DFT results

[r²SCAN] Sc₉Hf₆AsN₁₁ [Cm]: density of states within about 0.4 eV of the Fermi level = 0.328 states/eV per atom
[HSE] YOs₂Si₂ [I4/mmm], neutral osmium-on-silicon antisite, calculated in a cell of 25 atoms: density of states within about 0.4 eV of the Fermi level = 0.409 states/eV per atom